Calculated properties

Formula & Symmetry & Case & Method & max. atomic spin moment m_s [μ_B] \\
\hline
CeSF & P4/nmm & +1.5% biaxial strain in the (001) plane & HSE & 0.976 \\
C₁₄H₁₀Cl₄FeO₂S₇ & P1̄ & - & r²SCAN+rVV10 & 3.874 \\